According to HSE06@PBE, the (001) surface of ZnSn2O5 (Cmcm) (15.6 Å film) has an ionization energy of 7.92 eV. At the AM05 level, a neutral niobium antisite on the aluminum site (NbAl) (site 5 of 6) in Al12NbTa2Ti (Pmmm) (relative to the pure elements, supercell of 32 atoms) (remark: doubtful: it includes the strain energy of another functional's geometry) shows a defect formation energy of 0.84 eV. According to HSEsol, a gallium atom occupying a magnesium lattice site (GaMg) (site 5 of 5) in Mg5CaTe6 (Cm) (dopant: Ga, 10%) has a calculated widest gap near the Fermi level of 1.566 eV and a calculated gap between filled and empty levels of 0.000 eV. At the HSE06@PBE level, the (11-20) surface plane of greenockite (CdS) (film thickness 8.2 Å) shows an ionization energy of 6.78 eV. Experiment gives CdS (P63mc) an ionisation energy of 7.21 eV. At the r2SCAN+rVV10 level, a 2D form of WTaS2Se2 (Pm) (2-layer-thick film) shows a calculated band gap of 0.00 eV. At the RPBE level, the (010) surface of MgAgN (Pnma) (5.4 Å film) shows a surface energy of 0.96 J/m2. At the PBEsol level, a neutral arsenic self-interstitial (As_{i}) in Al4P3As (R3m) (48 atoms per supercell) shows a calculated widest gap near the Fermi level of 0.220 eV and a calculated gap between filled and empty levels of 0.000 eV. At the PET-OMat-S (machine-learned potential) level, the (100) surface of D023-ZrGa3 (I4/mmm) (8.0 Å film) shows a surface energy of 1.21 J/m2. According to SevenNet-l3i5 (machine-learned potential), a neutral Se-on-S antisite in Hf3SSe2Te3 (P3m1) (36-atom cell, from the pure elements) (remark: doubtful: it includes the strain energy of another functional's geometry) has a defect formation energy of 0.38 eV. At the PBEsol level, the (100) surface of RhCo (C2/m) (8.3 Å film) shows a net moment of 1.24 μB/atom. At the r2SCAN level, a gallium atom occupying a copper lattice site (GaCu) in Ti2CuS4 (I41/amd) (1 out of 4) (remark: doubtful) shows a density of states within about 0.4 eV of the Fermi level of 0.556 states/eV per atom. According to PBEsol, a gallium atom occupying a sulfur lattice site (GaS) in RbCsSCl6 (F-43m) (1 out of 4) (remark: doubtful: the moment doesn't fit the electron count, so bands are partly filled on this k-mesh) has a net spin moment of the cell of 0.647 μB and a largest spin moment on one atom of 0.025 μB.